Computed values

Within mTASK, a neutral Ga-on-Al antisite (site 2 of 3) in GaAl5As6 (P-4m2) (48-atom cell) is found to have a median photon energy of the optical transitions of 6.021 eV.
MgTe (Fm-3m) was studied in HSE06+BSE, where its median photon energy of the optical transitions equals 4.315 eV.
Ba3SiS2O3 (#160) was studied in HSE06, where its median photon energy of the optical transitions equals 8.752 eV.
Mg2Al3GaGe2N8 (#8) was studied in r2SCAN, where its median photon energy of the optical transitions equals 8.287 eV and its alloy formation enthalpy from the Amm2 parent compounds MgGa2GeN4 and MgAl2GeN4 equals 1.141 meV/atom.
The neutral V_S defect (next to 1 Ga, 1 Mg and 2 Y) in MgYGaS4 (magnesium yttrium gallium sulfide) (#74) (28-atom simulation cell) was studied in PBEsol, where its median photon energy of the optical transitions equals 4.741 eV.
Sn2TeSeO10 (#5) was studied in r2SCAN-L, where its median photon energy of the optical transitions equals 8.172 eV.
Within HSE06, SrTeV2O8 (#12) is found to have a median photon energy of the optical transitions of 6.900 eV.
Within BEEF-vdW, La2SSe2 (#63) is found to have a median photon energy of the optical transitions of 4.789 eV.
Ca3SbBr3 (#221) was studied in HSEsol, where its median photon energy of the optical transitions equals 6.193 eV.
ScGa2AlN4 (Ama2) was studied in r2SCAN, where its median photon energy of the optical transitions equals 7.034 eV.
Within LAK, B2CS (#122) is found to have a median photon energy of the optical transitions of 8.029 eV.
orthorhombic-II ZrO2 was studied in r2SCAN, where its median photon energy of the optical transitions equals 8.369 eV.
Hg2Zn8S2Te7Se (#5) was studied in HSE06, where its median photon energy of the optical transitions equals 5.260 eV.
HgZn4SSe4 (#22) was studied in r2SCAN, where its median photon energy of the optical transitions equals 5.584 eV.
Within rev-vdW-DF2, Bi7SbO4S8 (#107) is found to have a median photon energy of the optical transitions of 2.840 eV, an alloy formation enthalpy from the P4/nmm parent compounds Bi2OS2 and Sb2OS2 of 0.613 meV/atom and a hole effective mass (harmonic mean over directions) of 0.548 m0.
SnSO (#198) was studied in TPSS, where its median photon energy of the optical transitions equals 3.943 eV.